Computed values

Q: What does r2SCAN on HSE06 geometries give for the Cr_{i}-B_{Si} complex in diamond cubic silicon (space group Fd-3m, no. 227) (charge +1, spin 2, about Cs symmetry, nucleus: Si with 1 B at 2.09 Å and 3 Si at 2.39 Å, 4.32 Å from the atom with the most spin) (remark: the isotropic part lacks core polarization)?
A: The isotropic HFCC of ²⁹Si is -6.69 MHz and the ²⁹Si anisotropic hyperfine parameter b (with A∥ = a + 2b) is -0.15 MHz.